DFT results

1. PtO2 in R-3m: r²SCAN+rVV10 bulk over shear modulus 1.78, longitudinal sound speed 3.94 km/s, transverse sound speed 2.23 km/s, mean sound speed 2.48 km/s, Debye temperature 325 K, minimum lattice thermal conductivity 0.90 W/(m K)
2. Cu(IO3)2 in P21: DFT (r2SCAN) bulk over shear modulus 1.75, longitudinal sound speed 3.50 km/s, transverse sound speed 1.99 km/s, mean sound speed 2.22 km/s, Debye temperature 269 K, minimum lattice thermal conductivity 0.69 W/(m K)
3. MgPtAu2O4 in P2/m: DFT (r2SCAN) bulk over shear modulus 3.18, longitudinal sound speed 4.46 km/s, transverse sound speed 2.10 km/s, mean sound speed 2.36 km/s, Debye temperature 301 K, minimum lattice thermal conductivity 0.88 W/(m K)
4. LiGaSi in F-43m, #216: DFT (r2SCAN) bulk over shear modulus 1.19, longitudinal sound speed 6.32 km/s, transverse sound speed 3.98 km/s, mean sound speed 4.38 km/s, Debye temperature 512 K, minimum lattice thermal conductivity 1.2 W/(m K)
5. Cu5Al in C2/m, #12: DFT (r2SCAN) (remark: metallic, and in good metals electrons carry most of the heat) bulk over shear modulus 2.93, longitudinal sound speed 5.29 km/s, transverse sound speed 2.56 km/s, mean sound speed 2.88 km/s, Debye temperature 376 K, minimum lattice thermal conductivity 1.1 W/(m K)
6. V3Pd2Pt3 in Immm, #71: DFT (r2SCAN) (remark: metallic, and in good metals electrons carry most of the heat) bulk over shear modulus 2.09, longitudinal sound speed 4.89 km/s, transverse sound speed 2.64 km/s, mean sound speed 2.95 km/s, Debye temperature 360 K, minimum lattice thermal conductivity 0.95 W/(m K)
7. SiSe in Cmc2_1, #36: r²SCAN+rVV10 bulk over shear modulus 1.45, longitudinal sound speed 3.98 km/s, transverse sound speed 2.39 km/s, mean sound speed 2.64 km/s, Debye temperature 271 K, minimum lattice thermal conductivity 0.58 W/(m K)
8. Zr2V4Ga3N3 in C2/c: DFT (r2SCAN) (remark: metallic, and in good metals electrons carry most of the heat) bulk over shear modulus 1.33, longitudinal sound speed 6.62 km/s, transverse sound speed 4.06 km/s, mean sound speed 4.48 km/s, Debye temperature 571 K, minimum lattice thermal conductivity 1.5 W/(m K)